Computed values

When ReTe2 [P-6m2] is calculated with LDA (VWN), the calculated band gap is 0.00 eV.

We ran PBEsol on Ta₂C (tantalum hemicarbide) [P-31m] (remark: without LO-TO splitting) and found that its highest zone-center phonon is 698 cm-1.

We ran HSE06 on ordered Sn₀.₃₇₅Si₀.₁₂₅Ge₀.₅ [Pmm2] (at 3 GPa) and found that its volume is 25.6 Å³/atom.

When ordered Rb₀.₆Li₀.₄I [Immm] is calculated with MACE-MPA-0 (machine-learned potential) (remark: without LO-TO splitting), the highest zone-center phonon is 307 cm-1.

When KRhSe₂ [R-3m] is calculated with MACE-MPA-0 (machine-learned potential), the formation energy is -0.71 eV/atom.

We ran revTPSS on LiZnP (lithium zinc phosphide) [P6₃mc] (remark: doubtful: it includes the strain energy of another functional's geometry) and found that its formation energy is -0.49 eV/atom.

When Hf₂PdPt₃ [P4mm] is calculated with PET-OMAD-S (machine-learned potential), the formation energy is -0.99 eV/atom.

We ran r2SCANh on GdSbO₄ [P2/c] and found that its calculated band gap is 4.00 eV.